First-principles data

AsNb3P2 [No. 43] by r²SCAN -> ΔE vs. C2 order 4.634 meV atom⁻¹
AsNb4P3 [No. 9], ordered, space group Cc, 38% unlike pairs by r²SCAN (remark: doubtful: it includes the strain energy of another functional's geometry) -> ΔE vs. C2 order -5.046 meV atom⁻¹
LuO7Si2Y [No. 15] by WC (remark: doubtful: it includes the strain energy of another functional's geometry) -> ΔE vs. C2 order 1.504 meV atom⁻¹
TaNbP2 [Pc], Pc order with 38% unlike pairs by LDA (remark: doubtful: it includes the strain energy of another functional's geometry) -> ΔE vs. C2 order 0.308 meV atom⁻¹